DFT results

r²SCAN+rVV10 (on a learned potential's structures, which DFT didn't relax again where its forces were small, with any size correction from that potential's own relaxations) predicts that terbium bismuth chloride (TbBiCl<sub>6</sub>) (No. 38) (ion: Cl, by: vacancy, directions: 1) (remark: here with no correction for the supercell's size) has an E<sub>m</sub>(V_Cl) along the lowest-barrier path of 0.518 eV.

r²SCAN+rVV10 (on a learned potential's structures, which DFT didn't relax again where its forces were small, with any size correction from that potential's own relaxations) predicts that thallium bismuth chloride (Tl<sub>3</sub>BiCl<sub>6</sub>) (No. 84) has an E<sub>m</sub>(V_Cl) along the lowest-barrier path of 0.195 eV.